Calculated properties

According to r²SCAN, Cu<sub>2</sub>PtHf<sub>3</sub> (P-3m1) has a Bader volume averaged over Hf sites of 14.4 Å3, a Bader volume averaged over Pt sites of 26.5 Å3 and a Bader volume averaged over Cu sites of 17.2 Å3. According to r²SCAN, MnFe5Rh6 (Cmmm) has a Bader volume averaged over Mn sites of 10.3 Å3, a Bader volume averaged over Fe sites of 10.4 Å3 and a Bader volume averaged over Rh sites of 16.8 Å3. According to r²SCAN, AuPd<sub>2</sub>Ni<sub>3</sub>Se<sub>8</sub> (R3m) has a Bader volume averaged over Ni sites of 10.8 Å3, a Bader volume averaged over Pd sites of 19.0 Å3, a Bader volume averaged over Au sites of 25.2 Å3 and a Bader volume averaged over Se sites of 22.6 Å3. At the r²SCAN level, InScLa (P4/nmm) shows a Bader volume averaged over La sites of 29.6 Å3, a Bader volume averaged over Sc sites of 15.4 Å3 and a Bader volume averaged over In sites of 45.4 Å3. At the r2SCAN+rVV10 level, SnBa<sub>2</sub>Rb<sub>4</sub>Sb<sub>4</sub> (Cc) shows a Bader volume averaged over Rb sites of 31.7 Å3, a Bader volume averaged over Ba sites of 32.3 Å3, a Bader volume averaged over Sn sites of 28.1 Å3 and a Bader volume averaged over Sb sites of 58.2 Å3. According to r²SCAN, ZnCu<sub>3</sub>Ca<sub>2</sub>P<sub>4</sub> (P-4m2) has a Bader volume averaged over Ca sites of 13.1 Å3, a Bader volume averaged over Cu sites of 13.1 Å3, a Bader volume averaged over Zn sites of 13.1 Å3 and a Bader volume averaged over P sites of 20.9 Å3. At the r²SCAN level, Ni<sub>2</sub>PrSi<sub>2</sub> (I4/mmm) shows a Bader volume averaged over Pr sites of 18.6 Å3, a Bader volume averaged over Ni sites of 14.0 Å3 and a Bader volume averaged over Si sites of 16.3 Å3. According to r²SCAN, Ir<sub>6</sub>Cr<sub>5</sub>W (P2/m) has a Bader volume averaged over W sites of 12.9 Å3, a Bader volume averaged over Cr sites of 9.6 Å3 and a Bader volume averaged over Ir sites of 17.7 Å3. According to r2SCAN+rVV10, BiSnPd (F-43m) has a Bader volume averaged over Pd sites of 20.9 Å3, a Bader volume averaged over Sn sites of 24.7 Å3 and a Bader volume averaged over Bi sites of 27.4 Å3. According to r2SCAN+rVV10, GaGeI (Cmcm) has a Bader volume averaged over Ga sites of 19.0 Å3, a Bader volume averaged over Ge sites of 24.9 Å3 and a Bader volume averaged over I sites of 45.8 Å3. According to r²SCAN, CoMnP<sub>2</sub> (Pmn2<sub>1</sub>) has a Bader volume averaged over Mn sites of 9.1 Å3, a Bader volume averaged over Co sites of 9.7 Å3 and a Bader volume averaged over P sites of 13.9 Å3. According to r2SCAN+rVV10, La<sub>2</sub>LiCsSe<sub>4</sub> (Cmcm) has a Bader volume averaged over Cs sites of 37.5 Å3, a Bader volume averaged over Li sites of 3.6 Å3, a Bader volume averaged over La sites of 22.6 Å3 and a Bader volume averaged over Se sites of 40.3 Å3. According to r²SCAN, Ag2IrO4 (C2/m) has a Bader volume averaged over Ag sites of 16.5 Å3, a Bader volume averaged over Ir sites of 11.4 Å3 and a Bader volume averaged over O sites of 11.2 Å3. At the r2SCAN+rVV10 level, Tl2Ag2UTe4 (C2/m) shows a Bader volume averaged over Tl sites of 31.1 Å3, a Bader volume averaged over Ag sites of 20.9 Å3, a Bader volume averaged over U sites of 22.6 Å3 and a Bader volume averaged over Te sites of 37.5 Å3. According to r²SCAN, AuCu<sub>3</sub>Mg<sub>4</sub> (P4/mmm) has a Bader volume averaged over Mg sites of 5.8 Å3, a Bader volume averaged over Cu sites of 23.8 Å3 and a Bader volume averaged over Au sites of 31.8 Å3. At the r²SCAN level, Sn<sub>3</sub>PO<sub>4</sub>F<sub>3</sub> (R3) shows a Bader volume averaged over Sn sites of 26.3 Å3, a Bader volume averaged over P sites of 2.8 Å3, a Bader volume averaged over O sites of 15.7 Å3 and a Bader volume averaged over F sites of 15.6 Å3. According to r²SCAN, AuAgPd<sub>2</sub> (R3m) has a Bader volume averaged over Pd sites of 15.7 Å3, a Bader volume averaged over Ag sites of 15.6 Å3 and a Bader volume averaged over Au sites of 17.4 Å3. According to r2SCAN+rVV10, Pu3TeCl7 (P3m1) has a Bader volume averaged over Pu sites of 21.3 Å3, a Bader volume averaged over Te sites of 49.1 Å3 and a Bader volume averaged over Cl sites of 34.7 Å3. According to r2SCAN+rVV10, C<sub>12</sub>H<sub>7</sub>F<sub>4</sub>I<sub>2</sub>NO (P-1) has a Bader volume averaged over C sites of 9.8 Å3, a Bader volume averaged over H sites of 6.5 Å3, a Bader volume averaged over O sites of 15.4 Å3, a Bader volume averaged over N sites of 10.2 Å3, a Bader volume averaged over I sites of 43.1 Å3 and a Bader volume averaged over F sites of 15.4 Å3. According to r²SCAN, Mg4Ag15Al (P4/mmm) has a Bader volume averaged over Mg sites of 6.2 Å3, a Bader volume averaged over Ag sites of 20.6 Å3 and a Bader volume averaged over Al sites of 12.2 Å3. According to r²SCAN, AlInF<sub>6</sub> (P-31c) has a Bader volume averaged over In sites of 11.1 Å3, a Bader volume averaged over Al sites of 3.0 Å3 and a Bader volume averaged over F sites of 13.6 Å3. According to r2SCAN+U, Ni<sub>4</sub>MgO<sub>8</sub> (R-3m) has a Bader volume averaged over Mg sites of 4.8 Å3, a Bader volume averaged over Ni sites of 7.2 Å3 and a Bader volume averaged over O sites of 12.7 Å3. At the r²SCAN level, AlWSi (I4mm) shows a Bader volume averaged over W sites of 21.2 Å3, a Bader volume averaged over Al sites of 5.9 Å3 and a Bader volume averaged over Si sites of 15.7 Å3. According to r2SCAN+rVV10, Al5AuTe8 (P-42m, #111) has a Bader volume averaged over Au sites of 28.7 Å3, a Bader volume averaged over Al sites of 8.8 Å3 and a Bader volume averaged over Te sites of 44.7 Å3. According to r²SCAN, Ni3Ir (P63/mmc) has a Bader volume averaged over Ni sites of 10.1 Å3 and a Bader volume averaged over Ir sites of 16.2 Å3. According to r²SCAN, Pt<sub>3</sub>MgY<sub>2</sub>Ge<sub>4</sub> (P-4m2) has a Bader volume averaged over Y sites of 15.8 Å3, a Bader volume averaged over Mg sites of 5.5 Å3, a Bader volume averaged over Pt sites of 25.1 Å3 and a Bader volume averaged over Ge sites of 18.6 Å3. At the r²SCAN level, SnAgGe<sub>2</sub>Se<sub>4</sub> (Fmm2) shows a Bader volume averaged over Ag sites of 19.5 Å3, a Bader volume averaged over Sn sites of 20.4 Å3, a Bader volume averaged over Ge sites of 18.8 Å3 and a Bader volume averaged over Se sites of 26.9 Å3. According to r²SCAN, ScMg<sub>2</sub>LiSe<sub>4</sub> (P2/m) has a Bader volume averaged over Li sites of 3.8 Å3, a Bader volume averaged over Mg sites of 6.0 Å3, a Bader volume averaged over Sc sites of 10.8 Å3 and a Bader volume averaged over Se sites of 34.1 Å3. According to r²SCAN, Pd<sub>4</sub>YGe<sub>12</sub> (Im-3) has a Bader volume averaged over Y sites of 17.7 Å3, a Bader volume averaged over Pd sites of 19.2 Å3 and a Bader volume averaged over Ge sites of 18.8 Å3. At the r²SCAN level, InLaO<sub>3</sub> (P6<sub>3</sub>/mmc) shows a Bader volume averaged over La sites of 18.3 Å3, a Bader volume averaged over In sites of 14.4 Å3 and a Bader volume averaged over O sites of 15.3 Å3. According to r²SCAN, ZrPd2Bi (P4/mmm) has a Bader volume averaged over Zr sites of 13.7 Å3, a Bader volume averaged over Pd sites of 20.5 Å3 and a Bader volume averaged over Bi sites of 24.6 Å3. According to r²SCAN, NiCoCaAs<sub>2</sub> (I-4m2) has a Bader volume averaged over Ca sites of 13.1 Å3, a Bader volume averaged over Co sites of 13.1 Å3, a Bader volume averaged over Ni sites of 13.3 Å3 and a Bader volume averaged over As sites of 21.1 Å3.